At the r²SCAN level, orthorhombic Mn3GeN (Cmcm, #63) shows a bulk modulus K of 80 GPa. At the r²SCAN level, monoclinic FeSbTe (P21/c, #14) shows a net magnetic moment μ of 0.00 μB/atom. According to r²SCAN+rVV10, triclinic AgCu2AsO4 (P1, #1) has a net magnetic moment μ of 0.01 μB/atom. According to HSE, orthorhombic tungsten molybdenum oxide (WMoO6) (P212121, #19) has a HSE06 Young's modulus of 99 GPa, a HSE06 shear modulus G of 38 GPa and a K_0 of 85 GPa. According to r²SCAN, VMo2Ge2 (P4/mbm) has a mass per unit volume of 8.56 g/cm³, a decomposition energy ΔE_d (compound minus competing phases) of 234 meV per atom, a cohesive energy of 4.77 eV per atom and a density of states at the Fermi energy of 0.56 per eV per atom. According to r²SCAN+rVV10, Ag3InGeO5 (P21/m) has a net magnetic moment μ of 0.00 μB/atom. At the r²SCAN level, monoclinic copper nickel iron oxide (Cu2Ni2Fe5O12) (C2/m, #12) shows a net magnetic moment μ of 0.00 μB/atom. At the r²SCAN+rVV10 level, monoclinic NbCO4 (P21/c, #14) shows a calculated E_g (direct) of 3.04 eV.